Calculated properties

| crystal | symmetry | case | functional | result |
|---|---|---|---|---|
| Ni1.5Fe1.5P | I-4 | random alloy | DFT (r2SCAN) | mean magnitude of m_s(Ni) inside atomic spheres 0.19 Bohr magnetons; mean magnitude of m_s(Fe) inside atomic spheres 2.46 Bohr magnetons |
| Sc0.5Ta0.5CoGe | Pnma | random alloy | DFT (r2SCAN) | mean magnitude of m_s(Co) inside atomic spheres 0.87 Bohr magnetons |
| Ni₀.₇₅Fe₀.₂₅TiO₃ | R3̄ | randomly mixed alloy | r2SCAN+U | mean magnitude of m_s(Fe) inside atomic spheres 3.40 Bohr magnetons; mean magnitude of m_s(Ni) inside atomic spheres 1.69 Bohr magnetons; mean magnitude of m_s(O) inside atomic spheres 0.05 Bohr magnetons |
| BaMo0.25Zr0.75O3 | Pm-3m | random alloy | r2SCAN+U | mean magnitude of m_s(Mo) inside atomic spheres 1.08 Bohr magnetons |
| Sc₂.₂₅Zr₀.₇₅Fe₂Si₃ | Cmcm | randomly mixed alloy | DFT (r2SCAN) | mean magnitude of m_s(Zr) inside atomic spheres 0.06 Bohr magnetons; mean magnitude of m_s(Fe) inside atomic spheres 1.78 Bohr magnetons |
| Ga0.733Mo0.267As | F-43m | random alloy | DFT (r2SCAN) | mean magnitude of m_s(Mo) inside atomic spheres 1.61 Bohr magnetons |
| In₂V₀.₆₂₅Ti₀.₃₇₅O₅ | Pna2₁ | randomly mixed alloy | r2SCAN+U | mean magnitude of m_s(V) inside atomic spheres 0.75 Bohr magnetons |
| CaV₀.₅Sc₁.₅O₄ | P2₁/c | randomly mixed alloy | r2SCAN+U | mean magnitude of m_s(V) inside atomic spheres 1.51 Bohr magnetons |
| B0.633Ni0.367As | F-43m | random alloy | DFT (r2SCAN) | mean magnitude of m_s(Ni) inside atomic spheres 0.10 Bohr magnetons |
| LaCu₀.₇₅Ga₀.₂₅O₃ | R3̄c | randomly mixed alloy | DFT (r2SCAN) | mean magnitude of m_s(Cu) inside atomic spheres 0.77 Bohr magnetons |
| Ba2LaRu0.25Bi0.75O6 | P-1 | random alloy | DFT (r2SCAN) | mean magnitude of m_s(Ru) inside atomic spheres 1.64 Bohr magnetons |
| Zn0.75Ni0.25O | P63mc | random alloy | DFT (r2SCAN) | mean magnitude of m_s(Ni) inside atomic spheres 1.58 Bohr magnetons |